Task: estimate the r2SCAN + one-dimensional multiphonon theory with HSE06 coupling result for a native O interstitial (O_i) in baddeleyite (zirconia) (net spin 0 μB at charge 0 and 1 μB at charge -1) (remark: a lower electronic state was found; one charge is never the lowest (negative U); one vibration describes it poorly; from an extrapolated curve; such values missed their lab check badly, and real capture can be far faster).
Answer: direct multiphonon capture cross-section at 300 K (electron capture at charge 0) 2.8e-16 cm²

Q: What does DD-r2SCAN + one-dimensional multiphonon theory with HSE06 coupling give for a Zr substitutional on Sc (ZrSc) in cubic scandium oxide (on the Sc site with 6 O neighbours at a mean 2.12 Å, net spin 0 μB at charge +1 and 1 μB at charge 0) (remark: one charge is never the lowest (negative U); from an extrapolated curve; other routes probably dominate; such values missed their lab check badly, and real capture can be far faster)?
A: The direct multiphonon capture cross-section at 300 K (electron capture at charge +1) is 3.8e-14 cm².

Task: estimate the r2SCAN + one-dimensional multiphonon theory with HSE06 coupling result for C on O's site next to interstitial Cu in α-quartz SiO2 (P3221) (net spin 2 μB at charge +1 and 1 μB at charge 0) (remark: the spin is unsure; one vibration describes it poorly; such values missed their lab check badly, and real capture can be far faster).
Answer: direct multiphonon capture cross-section at 300 K (hole capture at charge 0) 2.2e-19 cm²

Task: estimate the HISS + one-dimensional multiphonon theory with HSE06 coupling result for a vacancy of N next to interstitial H in β-Si3N4 (P63/m) (on the N site with 3 Si neighbours at a mean 1.73 Å, net spin 0 μB at charge 0 and 1 μB at charge -1, in a metastable form at charge -1) (remark: one charge is never the lowest (negative U); such values missed their lab check badly, and real capture can be far faster).
Answer: direct multiphonon capture cross-section at 300 K (electron capture at charge 0) 2.8e-16 cm²

Task: estimate the r2SCAN + one-dimensional multiphonon theory with HSE06 coupling result for a Mn substitutional on Ti (MnTi) in rutile titanium dioxide (net spin 4 μB at charge -1 and 5 μB at charge -2) (remark: the carrier changes its orbital on the way; depends on the cell's size; the host also self-traps holes; from an extrapolated curve; other routes probably dominate; such values missed their lab check badly, and real capture can be far faster).
Answer: direct multiphonon capture cross-section at 300 K (hole capture at charge -2) 1.7e-22 cm²

Q: What does DD-r2SCAN + one-dimensional multiphonon theory with HSE06 coupling give for a complex of an As substitutional on Si and a vanadium substitutional on Si in 4H-silicon carbide (on the hexagonal site of Si and the quasi-cubic site of Si, net spin 1 μB at charge +1 and 2 μB at charge 0) (remark: other routes probably dominate; such values missed their lab check badly, and real capture can be far faster)?
A: The direct multiphonon capture cross-section at 300 K (electron capture at charge +1) is 6.2e-22 cm².

Q: What does r2SCAN + one-dimensional multiphonon theory with HSE06 coupling give for a complex of an Al substitutional on Zr and interstitial H (Al_Zr–H_i) in HfZrO4 (HZO) (No. 7) (net spin 1 μB at charge -1 and 0 μB at charge -2, in a metastable form at charge -1) (remark: one charge is never the lowest (negative U); the host also self-traps holes; from an extrapolated curve; near or past the s-wave limit, so it only shows fast capture; depends on where the coupling is taken; such values missed their lab check badly, and real capture can be far faster)?
A: The direct multiphonon capture cross-section at 300 K (hole capture at charge -2) is 1.4e-12 cm².

Task: estimate the r2SCAN + one-dimensional multiphonon theory with HSE06 coupling result for a complex of a Si substitutional on Al and interstitial H (Si_Al–H_i) in alpha-alumina (net spin 1 μB at charge +1 and 0 μB at charge 0, in a metastable form at charge +1) (remark: one charge is never the lowest (negative U); other routes probably dominate; such values missed their lab check badly, and real capture can be far faster).
Answer: direct multiphonon capture cross-section at 300 K (electron capture at charge +1) 2e-14 cm²

Q: What does HISS + one-dimensional multiphonon theory with HSE06 coupling give for a complex of a Si substitutional on Hf and a W substitutional on Hf (SiHf–WHf) in monoclinic hafnium oxide (No. 14) (net spin 1 μB at charge -1 and 2 μB at charge -2, in a metastable form at charge -2) (remark: may be a broken-symmetry spin state; such values missed their lab check badly, and real capture can be far faster)?
A: The direct multiphonon capture cross-section at 300 K (electron capture at charge -1) is 5.2e-17 cm².

Q: What does DD-r2SCAN + one-dimensional multiphonon theory with HSE06 coupling give for Nb on In's site in zinc-blende InP (F-43m) (net spin 1 μB at charge +1 and 2 μB at charge 0) (remark: from an extrapolated curve; other routes probably dominate; such values missed their lab check badly, and real capture can be far faster)?
A: The direct multiphonon capture cross-section at 300 K (hole capture at charge 0) is 7.3e-23 cm².

Q: What does DD-r2SCAN + one-dimensional multiphonon theory with HSE06 coupling give for a complex of a Sn substitutional on Ga and interstitial H (Sn_Ga–H_i) in wurtzite gallium nitride (No. 186) (net spin 1 μB at charge +1 and 0 μB at charge 0, in a metastable form at charge 0) (remark: one charge is never the lowest (negative U); near or past the s-wave limit, so it only shows fast capture; such values missed their lab check badly, and real capture can be far faster)?
A: The direct multiphonon capture cross-section at 300 K (electron capture at charge +1) is 1.5e-13 cm².

Task: estimate the HSE06 + one-dimensional multiphonon theory result for Ti on a lattice site (TiC) in C (carbon) (No. 227) (net spin 1 μB at charge +1 and 0 μB at charge 0) (remark: such values missed their lab check badly, and real capture can be far faster).
Answer: direct multiphonon capture cross-section at 300 K (hole capture at charge 0) 5.3e-15 cm², direct multiphonon capture cross-section at 150 K (hole capture at charge 0) 7.4e-15 cm², direct multiphonon capture cross-section at 450 K (hole capture at charge 0) 4.5e-15 cm², direct multiphonon capture coefficient at 300 K (hole capture at charge 0) 8e-08 cm³/s and activation energy of the capture cross-section near 300 K (hole capture at charge 0) -0.01 eV

Task: estimate the HISS + one-dimensional multiphonon theory with HSE06 coupling result for a N antisite on the B site (NB) in c-boron nitride (net spin 1 μB at charge -1 and 0 μB at charge -2, in a metastable form at charge -1) (remark: such values missed their lab check badly, and real capture can be far faster).
Answer: direct multiphonon capture cross-section at 300 K (electron capture at charge -1) 2.7e-19 cm²

Task: estimate the HSE06 + one-dimensional multiphonon theory result for a Re substitutional on Ti (ReTi) in tetragonal strontium titanate (No. 140) (net spin 1 μB at charge +2 and 2 μB at charge +1) (remark: the carrier changes its orbital on the way; depends on the cell's size; may include a distortion of the host itself; from an extrapolated curve; such values missed their lab check badly, and real capture can be far faster).
Answer: direct multiphonon capture cross-section at 300 K (electron capture at charge +2) 1.3e-14 cm², direct multiphonon capture cross-section at 150 K (electron capture at charge +2) 2.3e-14 cm², direct multiphonon capture cross-section at 450 K (electron capture at charge +2) 9.5e-15 cm², direct multiphonon capture coefficient at 300 K (electron capture at charge +2) 1.5e-07 cm³/s, activation energy of the capture cross-section near 300 K (electron capture at charge +2) -0.02 eV and direct multiphonon capture cross-section at 300 K (hole capture at charge +1) 1.6e-20 cm²

Task: estimate the HISS + one-dimensional multiphonon theory with HSE06 coupling result for C on O's site next to a vacancy of O in β-Ga2O3 (C2/m) (on the O site with 4 Ga neighbours at a mean 2.01 Å and the O site with 3 Ga neighbours at a mean 1.87 Å, net spin 1 μB at charge +3 and 0 μB at charge +2) (remark: one charge is never the lowest (negative U); the pair isn't bound at some charges; the host also self-traps holes; from an extrapolated curve; the repulsion is overstated; such values missed their lab check badly, and real capture can be far faster).
Answer: direct multiphonon capture cross-section at 300 K (hole capture at charge +2) 1.2e-23 cm²

Q: What does HSE06 + one-dimensional multiphonon theory give for a Ta substitutional on Ge (TaGe) in argutite (germanium dioxide) (net spin 0 μB at charge +1 and 1 μB at charge 0) (remark: other routes probably dominate; such values missed their lab check badly, and real capture can be far faster)?
A: The direct multiphonon capture cross-section at 300 K (electron capture at charge +1) is 4e-16 cm², the direct multiphonon capture cross-section at 150 K (electron capture at charge +1) is 3.8e-16 cm², the direct multiphonon capture cross-section at 450 K (electron capture at charge +1) is 5.6e-16 cm², the direct multiphonon capture coefficient at 300 K (electron capture at charge +1) is 8.9e-09 cm³/s and the activation energy of the capture cross-section near 300 K (electron capture at charge +1) is 0.02 eV.